Li<sub>8</sub>O<sub>2</sub>Br<sub>3</sub>Cl in Amm2, #38 by LAK (remark: doubtful: it includes the strain energy of another functional's geometry) → heat of formation -1.97 eV/atom
PdLa<sub>3</sub> in Cmcm, #63, neutral palladium vacancy (V<sub>Pd</sub>), palladium-rich, 24 atoms/cell by DFT (PBEsol) → E<sub>form</sub> 1.93 eV
AlCuCo in P2<sub>1</sub>/m, #11 by r2SCAN meta-GGA → heat of formation -0.17 eV/atom
Hf2Ru in P4/mmm by optPBE-vdW → electronic density of states near the Fermi level (within about 0.2 eV) 0.720 states/eV per atom
MgPb4Se5 in C2/m, (010) surface, 8.4 Å film by optPBE-vdW (remark: doubtful: it includes the strain energy of another functional's geometry) → γ<sub>surf</sub> 0.40 J/m²
MgCa<sub>2</sub>BaSe<sub>4</sub> in Cmcm, #63, iodine incorporated on the selenium sublattice (I<sub>Se</sub>) (next to 4 Ca), site fraction 1/16 by HSE06 hybrid DFT → theoretical widest band gap in the vicinity of the Fermi level 2.765 eV, theoretical E<sub>gap</sub> (HOMO-LUMO) 0.000 eV
Ni<sub>3</sub>ZrGe<sub>2</sub>Si<sub>2</sub> in Pm, #6, neutral nickel-on-zirconium antisite defect (Ni<sub>Zr</sub>), relative to the pure elements, supercell of 32 atoms by r2SCAN meta-GGA → E<sub>form</sub> 2.36 eV
WTiO<sub>3</sub> in C2/m, #12, (100) face, 10.4 Å thin film by HSE06 hybrid DFT → work function 3.76 eV
Hg<sub>5</sub>O<sub>4</sub>Br<sub>2</sub> in Ibam, #72, aluminum incorporated on the mercury sublattice (Al<sub>Hg</sub>) (site 1 of 3), site fraction 1/20 by r2SCAN meta-GGA → theoretical widest band gap in the vicinity of the Fermi level 0.238 eV, theoretical E<sub>gap</sub> (HOMO-LUMO) 0.000 eV
Cu<sub>2</sub>NiBa in R3m, #160, (11-20) face, 10.4 Å thin film by r2SCAN meta-GGA → average nearest-neighbor distance ⟨d<sub>NN</sub>⟩ 2.500 angstrom, film thickness (nucleus to nucleus) 9.610 angstrom, minimum nearest-neighbour distance 2.355 angstrom
Ni3V2O8 in Cmce by vdW-DF-C09 (remark: doubtful: it includes the strain energy of another functional's geometry) → heat of formation -1.82 eV/atom
Sc<sub>2</sub>CS in P6<sub>3</sub>/mmc, #194 by HSE06 hybrid DFT (remark: doubtful) → theoretical smallest direct gap 1.339 eV
YLa<sub>2</sub>Sb<sub>2</sub> in P4/mbm, #127 by HSE06 hybrid DFT → electronic density of states near the Fermi level (within about 0.4 eV) 0.701 states/eV per atom
AgNa<sub>2</sub>Cl<sub>3</sub> in Immm, #71, (100) face, 7.9 Å thin film by HSEsol → theoretical smallest direct gap 3.842 eV
LaSn, (001) film, about 13 Å thick, with Sr for the outermost La by r2SCAN meta-GGA → work function 3.02 eV
chalcopyrite GaCuS<sub>2</sub>, scandium incorporated on the copper sublattice (Sc<sub>Cu</sub>), site fraction 1/10 by r2SCAN meta-GGA → a-axis length 5.371 angstrom, c-axis lattice parameter 10.58 angstrom, average nearest-neighbor distance at the 4-coordinate dopant site 2.479 angstrom, atomic volume change ΔΩ/Ω<sub>0</sub> 2.661 %